1. bare Cu(111), ordered monolayer of the alkyne C10H18 (R-C≡CH → RCC* + ½ H2, R = octyl), 4.55 molecules per nm², 1 per cell: r2SCAN+rVV10 on rev-vdW-DF2 geometries (remark: this kind of calculation missed its lab check; such changes were mostly too negative) work function change upon coating -2.06 eV